[optB86b-vdW on r2SCAN geometries] orthorhombic NiSi (space group Pnma), Mo diffusion via vacancies, on Ni's site, paired with a vacancy of Ni, axes b < a < c (remark: not checked against measurements): impurity–vacancy binding energy (positive if attractive) = 0.11 eV
[RPBE//rev-vdW-DF2] CNH2(ads) → CNH(ads) + H(ads) on Al-terminated γ-TiAl(110) (remark: not checked against measurements): reaction energy E_rxn, non-interacting separate adsorbates = -0.16 eV
[r²SCAN] cubic Al2Au (space group Fm-3m), carbon trapped by the aluminum vacancy (remark: not checked against measurements): log10 of the vacancy concentration per host atom required to trap 50% of the C at 100 °C = -19.1, log10 of the vacancy concentration per host atom required to trap 50% of the C at 400 °C = -11.0, log10 of the vacancy concentration per host atom required to trap 50% of the C at 800 °C = -7.3
[LAK on r2SCAN geometries] low-density non-crystalline InGaZnO4 (mass density 4.75 g/cm³), O atom (bonded to 2 In, 1 Ga and 1 Zn; 3.64 Å from the defect) at interstitial H (charge -1; as a hydroxyl; nearest metals Zn at 2.4 Å, In at 2.6 Å, In at 2.6 Å, In at 2.9 Å and Zn at 3.2 Å) (remark: such values missed their lab check; a learned potential made the glass; it may ionize in a larger cell; metals trap two of the electrons, and in HSE06 such forms are almost never as stable as charge +1): oxygen-17 quadrupolar coupling C_Q = 2.81 MHz
[transition-state theory on r2SCAN+rVV10] a-Si3N4 slab terminated by NH2 (4.3 nm⁻²) and NH (4.3 nm⁻²), reaction [C6H5S]* + MoO2Cl2 → Cl* + [C6H5S]MoO2Cl at a full inhibitor layer of benzenethiol (bound by PhSH + NH2* → C6H5S* + NH3; 3.4 per nm²), less one molecule per cell,, 1.16 nm² cell, gas at 10 Pa (remark: not checked against measurements; its edge-sharing tetrahedra may be unusually reactive; one patch of a glass that a learned potential made; the slab has a lower form; with estimated vibrations): log10(net TOF / s⁻¹) at 250 °C, without competing reactions = -10.5, log10(net TOF / s⁻¹) at 400 °C, without competing reactions = -8.2, log10(net TOF / s⁻¹) at 550 °C, without competing reactions = -6.7
[r²SCAN] cubic Cu (space group Fm-3m), (111) cleavage through a layer of substitutional Mo on Cu sites, 4.52 Mo per nm² or 1 per 4 primitive cells of the plane, neutral cell, cut between atomic planes 2.06 Å apart, with Mo on the relaxed surface after cleaving: vacuum work function (of the face with Mo) = 4.60 eV
[PBE0-D3(BJ)//ωB97X-D3(BJ)] pre-reactive complex for gas-phase ligand exchange between SiCl4 and Al(C2H5)3 to form SiCl3CH2CH3 and Al(C2H5)2Cl, singlet (remark: not checked against measurements): H − H(separated reactants) at 298 K = -22.0 kJ/mol
[ωB97M-V//ωB97X-D3(BJ)] fragmentation of gaseous MoS⁺ to Mo⁺ and neutral S (remark: not checked against measurements): fragmentation energy at 0 K = 3.22 eV